Calculated properties

We ran r2SCAN+rVV10//rev-vdW-DF2 on the reaction SiH3N(CH3)2* → SiH2N(CH3)2* + H* on Co/Si-terminated CoSi(100) precovered with 0.6 iPr-dad per nm² (1.56 nm² cell, iPr-dad: 1,4-diisopropyl-1,4-diazabutadiene) (remark: the same calculation in rev-vdW-DF2 missed its lab check on clean surfaces' barriers; it may split as it lands; the slab's lower magnetic state isn't used) and found that its activation energy (E_a) relative to the adsorbed reactant state is 0.25 eV.

We ran DD-RSH-CAM on rhenium at the gallium position (Re_Ga) in cubic GaSb (remark: an unsure finite-size correction; spin-orbit coupling matters here, and is left out; less sure for a partly filled d or f shell) and found that its charge-state transition level (0/−) referenced to the VBM is 0.83 eV and its charge-state transition level (0/−) under the CBM is 0.18 eV.

We ran DD-PBE0 on HSE06 geometries on the gold-sulfur pair (Au_Si–S_Si) in diamond cubic Si (Fd-3m) (charge 0, spin 1/2, about Cs symmetry, nucleus: Au with 3 Si at 2.35 to 2.38 Å and 1 S at 2.77 Å, part of the defect and with the most spin) (remark: transition-metal guests' couplings missed their lab check; the orbital term is left out, and may be large) and found that its ¹⁹⁷Au isotropic hyperfine coupling constant is -33.3 MHz and its ¹⁹⁷Au hyperfine anisotropy parameter (A_∥ − a_iso)/2 is 19.2 MHz.

When the reaction ZnEt2 → ZnEt* + Et* (dissociative adsorption) on bare Cu2O(111) (1.24 nm² supercell) is calculated with r2SCAN+rVV10 (remark: the reference surface relaxed to a lower form), the product-state change in the outward cell dipole, referenced to the surface before the step is 0.49 e Å.

When splitting of chemisorbed Ni(CH2CHCH2) into a nickel adatom and adsorbed CH2CHCH2 on Ni(111) is calculated with optB88-vdW//rev-vdW-DF2 (remark: this method puts whole depositions too far uphill), the energy change of the surface reaction, each species adsorbed on its own is 0.26 eV.

We ran HSE06 ΔSCF on r2SCAN+rVV10 geometries on a C atom (bonded to 3 H and C) of intact adsorbed EtSH on hydroxyl-terminated monoclinic HfO2 (-111) (terminal OH: 2.3 nm⁻², bridging OH: 2.3 nm⁻², H2O: 2.3 nm⁻²) (surface concentration Γ = 0.76 nm⁻²) (remark: not checked against measurements) and found that its C 1s binding energy shift relative to C bonded to 3 H and C in gas-phase ethanethiol is -0.76 eV.

When Al diffusion along the coincidence interface of Ru(0001) with Si-terminated 3C-SiC(111) (matched at 4:3 surface cells, rotated by 30°, SiC strained by 1.4% and 1.4%) is calculated with r²SCAN (remark: this method missed its lab check; an idealized interface; metastable, as the host can rebuild around the defect), the E_seg relative to the most stable bulk Ru site (negative = bound) is -0.60 eV.

We ran TASK on r2SCAN geometries on AlN (P63mc) with Sn on 1.39% of the Al sites (6.7×10²⁰ cm⁻³) (periodic array of neutral dopants, at the undoped r2SCAN lattice, no spin-orbit coupling) (remark: not checked against measurements) and found that its calculated band center of the majority-spin Sn s states within the gap relative to E_VBM is 3.99 eV, its calculated majority-spin Sn s gap-level bottom above the VBM is 3.93 eV, its calculated E_top(Sn s, majority spin, in gap) − E_VBM is 4.02 eV, its majority-spin in-gap Sn s level occupation is 100 % and its on-site Sn contribution to the majority-channel Sn s state in the forbidden gap is 31 %.

When the Si-terminated NiSi2(111) slab with Ir substituted at one Si site 4.6 Å below the surface is calculated with BEEF-vdW on rescaled rev-vdW-DF2 geometries (remark: the same calculation in rev-vdW-DF2 missed its lab check on pure metals), the E_sub (Ir replacing Si, solid Ir and Si as references) is -0.14 eV.

We ran LAK with a full core hole on r2SCAN geometries on an O atom (neighbours Ga at 1.90 Å (which has 5 O), Zn at 1.93 Å (4 O), Zn at 1.97 Å (5 O), In at 2.64 Å (5 O); 2.66 Å from the defect) at an O vacancy (charge +2; the missing O was bonded to 2 In, 1 Ga and 1 Zn; nearest metals In at 2.4 Å, In at 2.5 Å, Ga at 2.6 Å, Zn at 2.9 Å and Zn at 3.0 Å) in amorphous In-Ga-Zn-O (In:Ga:Zn = 3:2:1) (1 eV smearing, energy calibration from the experimental ZnO peak position) (remark: not checked against measurements; a learned potential made the glass) and found that its oxygen K-edge photoabsorption cross section at peak 1 of 3 is 1.33 Mb, its X-ray absorption cross-section σ at the 2nd of 3 O K-edge peaks is 0.51 Mb and its peak absorption cross section σ_peak at the oxygen K edge (3rd peak out of 3) is 0.70 Mb.

We ran HSE06 ΔSCF on an N atom (bonded to 4 Ga at 1.93 to 1.97 Å; 4.2 Å from the defect's centre; 1.6 Å into the GaN from the interface at the Ga face (0001) of GaN) at an N vacancy with added H (charge 0; 0.9 Å into the GaN from the interface at the Ga face (0001) of GaN) in a stack of pseudomorphic Al0.25Ga0.75N/GaN(0001) (remark: atoms' shifts narrowly missed their lab check; one small model of the interface; the alloy is an ordered stand-in) and found that its shift in the nitrogen 1s core-electron binding energy from its mean inside the pristine GaN is -0.19 eV.

When gaseous AlBr3(NHMe2) (name: tribromo(dimethylamine)aluminium) is calculated with binary-encounter-Bethe (BEB) theory on Hartree-Fock orbitals with an ωB97M-V threshold (remark: this method missed its lab check), the peak electron-impact total ionization cross section (TICS) is 21.7 Å².

When PtAl2 (Fm-3m) (CaF2 prototype, tensile axis ∥ [210], all other σ_ij = 0) is calculated with RPBE (remark: past the first instability in r2SCAN), the tensile stress (true) at 25% extension is 20.9 GPa, the tensile stress (true) at 27.5% extension is 22.1 GPa, the tensile stress (true) at 30% extension is 22.7 GPa, the tensile stress (true) at 32.5% extension is 22.7 GPa and the tensile stress (true) at 35% extension is 22.1 GPa.

We ran RPBE//r2SCAN+rVV10 on the reaction NH3(g) → N(surface) + 3/2 H2(g) on clean Nb(110) surface after uptake of 9.8 N atoms/nm² (0.92 nm² surface cell) (remark: r2SCAN+rVV10 missed its lab check; a rebuilt layer, which a real surface needn't reach) and found that its mean ΔE_rxn from zero up to this coverage is -1.30 eV.

When the band of the O-H stretch of OH bonded to Si (one mode per cell) at the reacting site after the step O-HfBr3* + H → O-HfBr2* + HBr (earlier: HfBr4 binds at O-H and loses Br as HBr) on hydroxylated (101) face of α-cristobalite SiO2 with 4.9 OH nm⁻² present as single silanols (cell area 1.6 nm²) is calculated with r2SCAN+rVV10 (remark: not checked against measurements; the product may have lower forms), the IR intensity per cell from the dynamic dipole normal to the surface is 45 km/mol.

We ran LAK on r2SCAN geometries on heavily manganese-doped ZnO (P63mc, 6.25% of the zinc replaced, 2.6×10²¹ dopant atoms/cm³) (periodic neutral impurities, r2SCAN lattice of the undoped host, spin-orbit coupling neglected) (remark: not checked against measurements) and found that its CBM shift upon doping, with host-core alignment is 0.072 eV, its unfolded spectral weight of the conduction band minimum is 99 %, its Mn contribution to the conduction band minimum is 2.7 % and its conduction band edge spin splitting (minority minus majority) is 0.075 eV.

We ran CCSD(T)//ωB97X-D3(BJ) on the gas-phase dissociative electron attachment e⁻ + SnCl2(OiPr) → SnCl2 + OiPr⁻ (remark: not checked against measurements) and found that its thermodynamic energy threshold E_thr at 0 K is -0.34 eV.

When the wet-etch step in which aqueous NH2O⁻ breaks the Si-H bond of the silicon model cluster Si(SiH3)F2-H (extra explicit waters: 3, etchant: 1 M, mechanism: associative) is calculated with ωB97M-V/C-PCM//B3LYP-D4 (remark: this method missed its lab check), the complexation free energy at 25 °C (reactant complex minus separated reactants) is 21.8 kJ mol⁻¹, the ΔG(INT1, adduct) at 25 °C relative to separated reactants is -65.4 kJ mol⁻¹, the ΔG‡ of TS2 (Si–O bond making with H transfer, 25 °C) measured from the separated reactants is -24.1 kJ mol⁻¹, the Gibbs free energy of the second intermediate (adduct) relative to the separated reactants at 25 °C is -45.5 kJ mol⁻¹, the ΔG_TS3 relative to the separated reactants, Si-H cleavage coupled to H transfer, 25 °C is -18.0 kJ mol⁻¹ and the ΔG_PC relative to isolated reactants (T = 25 °C) is -154.4 kJ mol⁻¹.

When palladium diffusing interstitially in TiC (Fm-3m) is calculated with optB86b-vdW on r2SCAN geometries (remark: not checked against measurements), the E_m (3D) is 2.94 eV, the solution energy at the highest saddle point, relative to bulk Pd is 9.45 eV, the relative energy of the true interstitial configuration, referenced to the most stable configuration with the atom on a host site is 2.80 eV and the activation energy for migration as a true interstitial, with no stop on a host atom's site is 0.50 eV.

When the carbon-vacancy pair (C_Al–V_Al) in alpha-Al2O3 (charge +2, spin 2, about C1 symmetry, nucleus: O with 4 Al at 1.87 to 2.00 Å, 9.22 Å from the atom with the most spin) is calculated with r2SCAN on HSE06 geometries (remark: the ground state is unsure), the ¹⁷O quadrupolar coupling constant C_Q is 3.11 MHz and the spin density integrated over the atom's Voronoi cell is 0.153 electrons.

We ran HSE on Os on Ti's site in tetragonal SrTiO3 (I4/mcm) (charge 0, spin 1, about C1 symmetry, nucleus: Os with 6 O at 1.93 to 2.00 Å, part of the defect and with the most spin) (remark: some of the distortion may be the host's own) and found that its spin density integrated over the atom's Voronoi cell is 1.373 electrons, its s-orbital spin population in the atom's PAW sphere is 0.067 electrons, its integrated p spin density inside the atomic PAW sphere is 0.010 electrons, its d-orbital spin population in the atom's PAW sphere is 1.391 electrons and its f-electron spin density integrated over the atomic PAW sphere is -0.012 electrons.

When Si2H6* → SiH3SiH2* + H* on F-precovered, Si-terminated Mo3Si(110) (17.7 F/nm²) (surface cell area 1.35 nm²) is calculated with rev-vdW-DF2 (remark: this method missed its lab check on clean surfaces' barriers; the surface itself rearranges; the layer rearranges into a higher form than its reference, and a lower one may exist; an adsorbed state may be short-lived), the reverse activation barrier from the separately adsorbed products is 0.89 eV.

We ran RPBE on r2SCAN geometries on cadmium diffusion via vacancies in Rh (Fm-3m) (occupying the Rh lattice site, associated with a missing Rh atom) (remark: not checked against measurements) and found that its E_m (3D) is 1.71 eV, its highest saddle-point energy for solute jumps, relative to the most stable solute–vacancy pair is 0.78 eV and its vacancy–solute binding energy, positive for attraction is 0.28 eV.

When a C atom (in C2H6In; bonded to 3 H and In; C-In 2.17 Å) of the adsorbed product of the step O-H* + InMe3 → O-InMe2* + CH4 on hydroxylated cubic bixbyite In2O3(111) (3.4 bridging OH/nm²) (surface concentration Γ = 0.56 nm⁻²) is calculated with r2SCAN ΔSCF on r2SCAN+rVV10 geometries (remark: its lab check passed, but had no case like this; the product may have lower forms), the E_B(C 1s) (adsorbate-free surface E_vac = 0, calibrated to one experimental line) is 288.34 eV.

We ran r2SCAN + one-dimensional multiphonon theory with HSE06 coupling on germanium at the yttrium position (Ge_Y) in C-type Y2O3 (on Y bonded to 6 O at 2.28 Å on average, magnetization 0 μB per cell at charge +1 and 1 μB per cell at charge 0) (remark: one charge is never the lowest (negative U); the carrier changes its orbital on the way; one vibration describes it poorly; the host also self-traps holes; such values missed their lab check badly, and real capture can be far faster) and found that its direct non-radiative multiphonon capture cross-section for holes at 300 K, defect initially in charge state 0 is 1.8e-19 cm².

We ran HSE on the nitrogen-hydrogen pair (N_O–H_i) in Si2N2O (Cmc21) (ground-state structure at each charge state q) (remark: the supercell may bias an open shell's anisotropy; not checked against measurements) and found that its ∂E^f/∂ε_biax, (001) plane, tensile ε > 0, q = +1, E_F = VBM is 14 meV/% and its strain derivative of the defect formation energy under uniaxial tension along [100], charge state +1, Fermi level at the VBM is 13 meV/%.

We ran r2SCAN+rVV10 on B1-phase AlN with Li occupying 8.33% and P occupying 8.33% of cation sites (fully relaxed, single Al40Li4P4N48 SQS) and found that its unit-cell volume per cation site is 16.27 Å3.

We ran PBEsol on r2SCAN+rVV10 geometries on a short-circuited Ag(001)/PbZr0.5Ti0.5O3(001)/Ag(001) capacitor with a tetragonal P4mm film (16 cation planes thick, ending in (Zr,Ti)O2 below and PbO above, ordered alloy, fcc Ag strained to fit the film, single domain, at the top electrode) (remark: the same calculation in r2SCAN+rVV10 missed its lab check; sensitive to the k-mesh; an interface reacted; a band edge may be pinned at the Fermi level; includes any change in the interface's bonding) and found that its change in electron Schottky barrier height on polarization reversal (P away from minus toward the electrode) is 0.31 eV.

When C adsorbed on the Al/Sc-terminated (111) surface of Al3Sc with 13.8 preadsorbed N atoms per nm² (surface cell area 1.16 nm²) is calculated with r2SCAN+rVV10//rev-vdW-DF2 (remark: the same calculation in rev-vdW-DF2 missed its lab check on clean surfaces; the surface itself rearranges; the layer rearranges into a higher form than its reference, and a lower one may exist; an adsorbed atom has sunk below the surface; an adsorbed state may be short-lived; the layer has a lower arrangement that the search missed; the layer is metastable; the clean surface was searched harder than the layer), the change in adsorption energy relative to the clean surface (positive = weaker binding) is 1.39 eV.

We ran HSE06 on r2SCAN geometries on an O atom (bonded to 1 In, 2 Ga and 1 Zn at 1.91 to 2.16 Å) in amorphous In-Ga-Zn oxide (In:Ga:Zn = 1:4:1) (defect-free, quenched sample 6) (remark: such values missed their lab check; a learned potential made the glass) and found that its oxygen-17 quadrupolar coupling C_Q is -1.68 MHz.

We ran transition-state theory on RPBE with r2SCAN+rVV10's prefactor on isolated Ir_ad on Ag(111) (biaxial tension, ε = 1.5%) (remark: not checked against measurements; functionals disagree on its spin; the prefactor is assumed, and may be tenfold off) and found that its site-exchange rate per path with a top-layer atom, 25 °C is 250 s⁻¹, its site-exchange rate per path with a top-layer atom, 100 °C is 24000 s⁻¹, its site-exchange rate per path with a top-layer atom, 250 °C is 4.2e+06 s⁻¹ and its site-exchange rate per path with a top-layer atom, 400 °C is 7.3e+07 s⁻¹.

When an In atom (bonded to 6 O at 2.07 to 2.29 Å) in amorphous In-Ga oxide (In:Ga = 2:1) (defect-free, quenched sample 5) is calculated with r²SCAN (remark: such values missed their lab check, which had only other elements; a learned potential made the glass), the C_Q (e²qQ/h) of ¹¹⁵In is -184 MHz and the electric-field-gradient (EFG) asymmetry η is 0.71.